According to r²SCAN on HSE06 geometries, a vanadium atom occupying a zirconium lattice site in monoclinic zirconia [P2<sub>1</sub>/c] (charge -1, spin 1, about C1 symmetry, nucleus: Zr with 7 O at 2.08 to 2.27 Å, 3.42 Å from the atom with the most spin) (remark: not checked against measurements) has a ⁹¹Zr nuclear quadrupole coupling constant (NQCC) of -17.7 MHz.